First-principles data

[ReO3(HO2)(H2O2)(H2O)] species in an aqueous medium, distorted octahedral, singlet, ligand bound by 1 O and 1 OH, protonated at O ×2 and coordinated O; ligand, in any protonation state: peroxide by ωB97M-V/SMD//B3LYP-D4 with no outer waters -> net atomic charge of rhenium from intrinsic atomic orbitals 2.19 e, intrinsic atomic orbital (IAO) charge of the HO2 ligand -0.46 e, intrinsic atomic orbital (IAO) charge of the H2O2 ligand 0.05 e, ⟨q_IAO(O_oxo)⟩ -0.65 e, q_IAO(H2O ligand) 0.17 e, max q_IAO(H) 0.444 e